Crystal	Space group	Functional	Remark	Density of states within about 0.2 eV of the Fermi level [states/eV per atom]
AsSb	Cmc21	r2SCAN	doubtful	0.068